Computed values

[DFT-r2SCAN] C diffusion along the Σ13 (320)[001] symmetric tilt grain boundary in fcc Cu (remark: this method missed its lab check): relative energy of substitutional C, referenced to the most stable C state there = 0.14 eV, excess energy of C on an interstitial site over the most favorable C configuration there = 0.00 eV
[DFT-PBEsol] C diffusion along the coincidence interface of Cu(111) with Si-terminated 3C-SiC(111), matched at 13:9 surface cells, rotated by 13.9°, SiC strained by -1.4% and -1.4% (remark: the same calculation in r2SCAN missed its lab check; an idealized interface): relative energy of substitutional C, referenced to the most stable C state there = 0.35 eV, excess energy of C on an interstitial site over the most favorable C configuration there = 0.00 eV
[RPBE] grain boundary diffusion of C along the Σ3(112)[1-10] symmetric tilt boundary of fcc Rh (remark: the same calculation in r2SCAN missed its lab check): relative energy of substitutional C, referenced to the most stable C state there = 1.07 eV, excess energy of C on an interstitial site over the most favorable C configuration there = 0.00 eV
[RPBE] C diffusion along the Σ13 (510)[001] symmetric tilt grain boundary in bcc Mo (remark: the same calculation in r2SCAN missed its lab check): relative energy of substitutional C, referenced to the most stable C state there = 1.58 eV, excess energy of C on an interstitial site over the most favorable C configuration there = 0.00 eV
[DFT-r2SCAN] C diffusion along the coincidence interface of Cu(111) with N-terminated wurtzite AlN(000-1), surface cell ratio 13:9, misorientation 13.9°, ε1 = -2.2% and ε2 = -2.2% in AlN (remark: this method missed its lab check; an idealized interface; the cell's two interfaces act on each other across the thin layer): relative energy of substitutional C, referenced to the most stable C state there = 0.29 eV, excess energy of C on an interstitial site over the most favorable C configuration there = 0.00 eV